Calculated properties

With r²SCAN, we obtain for InRe₃N₆ [P6₃22, #182] a modulus of elasticity in shear of 104 GPa and an elastic modulus (E) of 267 GPa.